[HISS] Fe5Ag3PtNi (space group Pmm2) (remark: doubtful: it includes the strain energy of another functional's geometry): energy of mixing from Fe5Pt4Ni and Fe5Ag4Ni in the Pmmm structure = -14.38 meV/atom